First-principles data

2H-molybdenum(IV) sulfide (space group P63/mmc, No. 194), defect pair of sulfur-site nitrogen and molybdenum-site titanium (NS–TiMo), 2H structure with measured lattice constants, Cs-symmetric defect in charge state -1 by DFT-PBEsol → nitrogen–titanium bond distance in the defect center 1.963 Å